1. Mo₂MnO₄ [Fd-3m, #227]: r²SCAN+U volume 12.5 Å³/atom